DFT results

monoclinic KCuPuBr₅ (No. 15) / r2SCAN+rVV10 / Nv at 300 K: 2.9e+20 cm^-3 / E(VB) − E(VB−1) in the spin channel of the valence-band maximum: 0.00 eV / splitting between the highest spin-up and highest spin-down valence states: 0.15 eV
triclinic Ce₆CrSi₂S₁₄ (No. 1) / r2SCAN / Nv at 300 K: 1.6e+20 cm^-3 / E(VB) − E(VB−1) in the spin channel of the valence-band maximum: 0.20 eV / splitting between the highest spin-up and highest spin-down valence states: 1.68 eV
rhombohedral TmNi₂SbO₆ (No. 146) / r2SCAN+U / Nv at 300 K: 1.4e+21 cm^-3 / E(VB) − E(VB−1) in the spin channel of the valence-band maximum: 0.00 eV / splitting between the highest spin-up and highest spin-down valence states: 0.07 eV
trigonal Cu₂FeCrO₄ (No. 164) / r2SCAN+U / Nv at 300 K: 8.5e+20 cm^-3 / E(VB) − E(VB−1) in the spin channel of the valence-band maximum: 0.00 eV / splitting between the highest spin-up and highest spin-down valence states: 0.01 eV
tetragonal Rb₂NbBr₂Cl₄ (No. 139) / r2SCAN+rVV10 / Nv at 300 K: 3.1e+19 cm^-3 / E(VB) − E(VB−1) in the spin channel of the valence-band maximum: 2.54 eV / splitting between the highest spin-up and highest spin-down valence states: 2.13 eV
trigonal RbCoTeO₆ (No. 149) / r2SCAN+U / Nv at 300 K: 1.5e+20 cm^-3 / E(VB) − E(VB−1) in the spin channel of the valence-band maximum: 0.28 eV / splitting between the highest spin-up and highest spin-down valence states: 0.36 eV
monoclinic Tm₃U₂O₁₀ (No. 12) / r2SCAN+U / Nv at 300 K: 1e+21 cm^-3 / E(VB) − E(VB−1) in the spin channel of the valence-band maximum: 1.38 eV / splitting between the highest spin-up and highest spin-down valence states: 1.37 eV
triclinic MnPaPu₂O₈ (No. 2) / r2SCAN / Nv at 300 K: 9.3e+19 cm^-3 / E(VB) − E(VB−1) in the spin channel of the valence-band maximum: 0.05 eV / splitting between the highest spin-up and highest spin-down valence states: 1.37 eV